DFT results

An O atom (bonded to 2 In, 1 Ga and 1 Zn; 3.75 Å from the defect) at an O vacancy (charge +2; the missing O was bonded to 2 Ga and 2 Zn; nearest metals Zn at 1.8 Å, Zn at 2.5 Å, Ga at 2.5 Å, Ga at 2.6 Å and Zn at 3.5 Å) in amorphous InGaZnO4 with a low mass density of 5.24 g cm⁻³ was studied in r2SCAN (remark: not checked against measurements; a learned potential made the glass; includes a lasting rearrangement of the glass; without the cell's charged background, about 0.2 eV higher per unit of positive charge; with the core hole its sign may differ), where its O 1s binding energy shift without final-state effects, relative to the O average in the defect-free film equals 0.60 eV and its initial-state ΔBE(O 1s) vs. the same atom without the defect equals -0.19 eV.